Computed values

With r²SCAN, we obtain for AlInGaBSb2As2 (Pm) a highest phonon frequency at q = 0 for the cell used in the calculation of 524.7 1/cm and a ΔH_mix relative to AlInGaBAs4 (Pm) and AlInGaBSb4 (Pm) of 29.2 meV/atom.

With r²SCAN, we obtain for Ga2AlN2As (P3m1) (at p = 4 GPa) a calculated E_gap of 0.0 eV.

Calculations on ScPtCo2 (P4/mmm) (at 10 GPa) with HSE06 (remark: without LO-TO splitting) yield a maximum zone-center phonon frequency (no LO-TO splitting) of 295 1/cm.

Calculations on Ti4NiPt3Ge4 (P-43m) with r²SCAN yield an incompressibility of 165 GPa.

Calculations on K2OsO2Br2Cl2 (Fmmm) with PBEsol yield a highest phonon frequency at q = 0 for the cell used in the calculation of 917.6 1/cm.

With r²SCAN, we obtain for MoS3 (Imma) a mean atomic volume of 19 Å^3/atom.

With r²SCAN, we obtain for Li2TlGaTe4 (I-4) (-2% uniaxial strain along [001]) (remark: without LO-TO splitting) a maximum zone-center phonon frequency (no LO-TO splitting) of 326 1/cm.

With PBEsol, we obtain for Ca2YN2 (C2/m) an electronic DOS in a window of about ±0.4 eV centered on the Fermi energy of 0.173 states/eV per atom and a highest phonon frequency at q = 0 for the cell used in the calculation of 533.1 1/cm.

With rVV10, we obtain for VClBr3 (Pmn21) (at p = 2 GPa) a net magnetization of 0.2 μ_B/atom.

With LDA, we obtain for Zr3Ti3MnCo2Pd3 (Cmm2) (remark: doubtful: it includes the strain energy of another functional's geometry) a ΔH_mix relative to ZrTiCoPd (P4mm) and ZrTiMnPd (P4mm) of 5.67 meV/atom.

Calculations on Cu2HgPbSSe3 (Cm) with PBEsol yield an electronic DOS in a window of about ±0.2 eV centered on the Fermi energy of 0.296 states/eV per atom, a Voigt–Reuss–Hill shear modulus of 17.79 GPa, a VRH Young's modulus of 48.63 GPa, a Hill-averaged Poisson ratio of 0.367, an aggregate compressional wave velocity V_P of 3.497 km s⁻¹ and a polycrystalline transverse sound velocity of 1.601 km s⁻¹.

With SCAN, we obtain for InAl4P4As (R3m) a hole effective mass m_h* harmonically averaged over directions of 0.362 m_e.